According to hybrid DFT (HSE06), Sr4Bi2O [I4/mmm] has a computed band gap of 1.46 eV.

According to DFT (r2SCAN), Rb4O8ICl3 [Imm2] (-2% uniaxial strain along [010]) has a lattice constant a of 6.503 Å, a lattice constant b of 15.36 Å, a lattice constant c of 6.498 Å, a density of 3.598 g/cm³, a mean distance to the nearest neighbour of 1.968 Å and a shortest distance from O to its first shell of neighbours of 1.573 Å.